GGA-PBE gives the ZrCuSi₂(100) surface in P4/nmm, tetragonal (7.4 Å thick) (remark: doubtful) a density of states within about 0.2 eV of the Fermi level of 0.555 states/eV per atom.